First-principles data

Mg3CdSn2O6 (No. 6), copper dopant on a tin site (4-fold site), substituted fraction x = 1/4 by TASK -> net magnetic moment of the simulation cell (spin only) 1.002 μB, maximum site-projected spin moment 0.586 μB